Calculated properties

a single Ta adatom on Ir(110) | transition-state theory on RPBE with PBEsol's prefactor (remark: the same calculation in r2SCAN+rVV10 missed its lab check on barriers; the prefactor is assumed, and may be tenfold off) | exchange frequency per pathway with a surface atom at 25 °C 0.065 s⁻¹ | exchange frequency per pathway with a surface atom at 100 °C 32 s⁻¹ | exchange frequency per pathway with a surface atom at 250 °C 37000 s⁻¹ | exchange frequency per pathway with a surface atom at 400 °C 1.8e+06 s⁻¹